[r2SCAN+rVV10//rev-vdW-DF2] reaction Ir(MeCp)(chd)* → Ir(chd)* + (MeCp)* on Ir(111) precovered with 5.6 CO per nm², 1.61 nm² cell, chd: 1,3-cyclohexadiene (remark: the same calculation in rev-vdW-DF2 missed its lab check on clean surfaces' barriers; the clean surface's value is doubtful; DFT didn't follow the whole path; it binds differently on the clean surface; the clean surface's cell may differ in width): energy of the transition state less that on the clean surface, both relative to the gas = 0.89 eV
[rev-vdW-DF2] elementary step N2H4(ads) → NH2NH(ads) + H(ads) on Mo(110) at a toluene precoverage of 1.1 nm⁻², 1.75 nm² cell (remark: this method missed its lab check on clean surfaces' barriers; the clean surface's cell may differ in width): energy of the transition state less that on the clean surface, both relative to the gas = 0.13 eV
[rev-vdW-DF2] reaction AlH3(N(CH3)3)* → AlH2(N(CH3)3)* + H* on Al-terminated Al3Ti(110) precovered with 3.6 N(CH3)2 per nm², 1.4 nm² cell (remark: this method missed its lab check on clean surfaces' barriers; the layer rearranges into a higher form than its reference, and a lower one may exist; it binds differently on the clean surface): energy of the transition state less that on the clean surface, both relative to the gas = 1.24 eV
[optB88-vdW//rev-vdW-DF2] cleavage of SiH3CH3* into SiH2CH3* + H* on a tetragonal MoSi2(112) slab terminated by Si and pre-covered by 2.4 (CH3)3CN per nm², 1.65 nm² cell (remark: the same calculation in rev-vdW-DF2 missed its lab check on clean surfaces' barriers; the clean surface's cell may differ in width; it binds differently on the clean surface): energy of the transition state less that on the clean surface, both relative to the gas = 0.80 eV
[optB88-vdW//rev-vdW-DF2] SiHI2(ads) → SiI2(ads) + H(ads) on Mo3Si(110) (Si termination, Cl precoverage 4.4 nm⁻²), 1.35 nm² cell (remark: the same calculation in rev-vdW-DF2 missed its lab check on clean surfaces' barriers; the clean surface's value is doubtful): energy of the transition state less that on the clean surface, both relative to the gas = -0.31 eV
[rev-vdW-DF2] reaction Co(Me-amd)2* → Co(CH3NC(CH2)NCH3)(Me-amd)* + H* on Si-terminated CoSi2(111) precovered with 6.1 Co per nm², 1.49 nm² cell, Me-amd: N,N'-dimethylacetamidinate (remark: this method missed its lab check on clean surfaces' barriers; the program warned about an electronic state; the clean surface was searched harder than the layer; it binds differently on the clean surface): energy of the transition state less that on the clean surface, both relative to the gas = -0.11 eV
[r2SCAN+rVV10//rev-vdW-DF2] reaction Ni(EtCp)2* → Ni(cyclo[C(CHCH3)CHCHCHCH])(EtCp)* + H* on Ni/Si-terminated NiSi(111) precovered with 1.3 (EtCp) per nm², 1.54 nm² cell (remark: the same calculation in rev-vdW-DF2 missed its lab check on clean surfaces' barriers; the clean surface's cell may differ in width): energy of the transition state less that on the clean surface, both relative to the gas = 0.04 eV
[RPBE//rev-vdW-DF2] the reaction Si3H8* → SiH3SiHSiH3* + H* on Si-terminated PtSi(011) (axes b < a < c) precovered with 5.1 F per nm², 1.58 nm² cell (remark: it binds differently on the clean surface): energy of the transition state less that on the clean surface, both relative to the gas = 0.69 eV
[r2SCAN+rVV10//rev-vdW-DF2] reaction Ru(CH2CHCH2)2(cod)* → Ru(cyclo[CCH2CH2CHCHCH2CH2CH])(CH2CHCH2)2* + H* on Ru(0001) precovered with 7.5 CO per nm², 1.59 nm² cell, cod: 1,5-cyclooctadiene (remark: the same calculation in rev-vdW-DF2 missed its lab check on clean surfaces' barriers; the barrier may be too high, as the path starts above the reactants' lowest state; the clean surface's value is doubtful): energy of the transition state less that on the clean surface, both relative to the gas = 0.79 eV
[RPBE//rev-vdW-DF2] AlH(CH3)2* → AlH(CH3)* + CH3* on PF3-precovered (3.0 nm⁻²) Al/Rh-terminated RhAl(110), 1.01 nm² cell (remark: the layer rearranges into a higher form than its reference, and a lower one may exist; the clean surface's value is doubtful): energy of the transition state less that on the clean surface, both relative to the gas = 0.70 eV
[rev-vdW-DF2] the reaction Rh(EtCp)(chd)* → Rh(chd)* + (EtCp)* on Rh(111) precovered with 7.6 O per nm², 1.57 nm² cell, chd: 1,3-cyclohexadiene (remark: this method missed its lab check on clean surfaces' barriers; the layer has a lower arrangement that the search missed; counts from the reactant's rearranged layer; the top may be too high, as its layer is in a higher form than the reactant's; the search may have missed a lower arrangement of the layer; the clean surface's value is doubtful; DFT didn't follow the whole path; it binds differently on the clean surface): energy of the transition state less that on the clean surface, both relative to the gas = 1.16 eV
[r2SCAN+rVV10//rev-vdW-DF2] reaction Ru(acac)2(CO)2* → Ru(acac)(CO)2* + acac* on Al-terminated RuAl(100) precovered with 11.2 H per nm², 1.61 nm² cell, acac: acetylacetonate (remark: the same calculation in rev-vdW-DF2 missed its lab check on clean surfaces' barriers; the clean surface was searched harder than the layer; the saddle is mainly another motion than the bond's breaking; it binds differently on the clean surface): energy of the transition state less that on the clean surface, both relative to the gas = -1.41 eV
[RPBE//rev-vdW-DF2] elementary step Si2Cl6* → SiCl2SiCl3* + Cl* on the Co/Si-terminated CoSi(100) surface precovered by 1.3 iPr-amd nm⁻², 1.56 nm² cell, iPr-amd: N,N'-diisopropylacetamidinate (remark: the clean surface's cell may differ in width): energy of the transition state less that on the clean surface, both relative to the gas = 1.22 eV
[rev-vdW-DF2] dissociation of adsorbed AlH(CH3)2 into adsorbed AlH(CH3) and CH3 on the Al/Sc-terminated Al3Sc(111) surface bearing 3.0 cyclopentadienyl (Cp) per nm², 2.03 nm² cell (remark: this method missed its lab check on clean surfaces' barriers; the surface itself rearranges; may include a further rebuilding of the surface; the clean surface's cell may differ in width): energy of the transition state less that on the clean surface, both relative to the gas = 0.58 eV
[optB88-vdW//rev-vdW-DF2] reaction AlH3(N(CH3)3)* → AlH2(N(CH3)3)* + H* on Al-terminated Al3Ta(110) precovered with 5.7 I per nm², 1.4 nm² cell (remark: the same calculation in rev-vdW-DF2 missed its lab check on clean surfaces' barriers; the layer rearranges into a higher form than its reference, and a lower one may exist; it binds differently on the clean surface; the clean surface's value is doubtful): energy of the transition state less that on the clean surface, both relative to the gas = 0.06 eV
[RPBE//rev-vdW-DF2] the reaction Ni(Me-amd)* → Ni* + Me-amd* on Si-terminated NiSi2(111) precovered with 5.2 Cl per nm², 1.15 nm² cell, Me-amd: N,N'-dimethylacetamidinate (remark: the clean surface was searched harder than the layer): energy of the transition state less that on the clean surface, both relative to the gas = 0.72 eV
[r2SCAN+rVV10//rev-vdW-DF2] Cu(dmap)2(ads) → Cu(CH3N(CH3)CH2CH(CH2)O)(dmap)(ads) + H(ads) on θ-CuAl2(001) with Al termination and 2.7 CH3CH(CH2)CH3/nm² preadsorbed, 1.83 nm² cell, dmap: 1-dimethylamino-2-propoxide (remark: the same calculation in rev-vdW-DF2 missed its lab check on clean surfaces' barriers; the surface itself rearranges; the layer rearranges into a higher form than its reference, and a lower one may exist; the search may have missed a lower arrangement of the layer; it binds differently on the clean surface): energy of the transition state less that on the clean surface, both relative to the gas = 0.44 eV
[r2SCAN+rVV10//rev-vdW-DF2] adsorbed SiH3CH3 splitting into adsorbed CH3 and adsorbed SiH3 on the Si-terminated (10-12) facet of NbSi2, precovered with 3.9 N(CH3)2 nm⁻², 1.53 nm² cell (remark: the same calculation in rev-vdW-DF2 missed its lab check on clean surfaces' barriers; the surface itself rearranges; the layer rearranges into a higher form than its reference, and a lower one may exist; the clean surface was searched harder than the layer; it binds differently on the clean surface): energy of the transition state less that on the clean surface, both relative to the gas = 1.27 eV
[r2SCAN+rVV10//rev-vdW-DF2] SiH2Cl2(ads) → SiH2Cl(ads) + Cl(ads) on TaSi2(10-12) (Si termination, F precoverage 15.7 nm⁻²), 1.53 nm² cell (remark: the same calculation in rev-vdW-DF2 missed its lab check on clean surfaces' barriers; the layer has a lower arrangement that the search missed; the surface itself rearranges; counts from the reactant's rearranged layer; the top may be too high, as its layer is in a higher form than the reactant's; the search may have missed a lower arrangement of the layer; may include a further rebuilding of the surface; it binds differently on the clean surface): energy of the transition state less that on the clean surface, both relative to the gas = 3.50 eV